formula	space group	method	m_e* [m₀]
BeCdZn₂S₄	Amm2	PBEsol	0.20